{"formula": "(101) surface of α-cristobalite SiO2 with 4.9 Q³ silanols per nm²", "case": "reaction Y-O-H* + LaCp3 → Y-O-La(C5H5)2* + CpH (next cycle's ligand exchange; following O-H* + YCp3 → O-Y(C5H5)2* + CpH and then O-Y(C5H5)2* + H2O → O-Y(C5H5)(OH)* + CpH and then O-Y(C5H5)(OH)* + H2O → O-Y(OH)2* + CpH; the grafted Y is bonded to three O and one OH of the surface), 1.63 nm² supercell", "xc": "r2SCAN+rVV10", "remark": "a surface group had already gained or lost an atom, unlike in the equation; the starting fragment isn't quite the equation's", "highest occupied level of the slab (before the step, relative to vacuum) [eV]": -6.86, "lowest unoccupied level of the slab (before the step, relative to vacuum) [eV]": -1.23, "change in the cell's outward dipole (at the transition state, from the surface before the step) [e Å]": -0.04}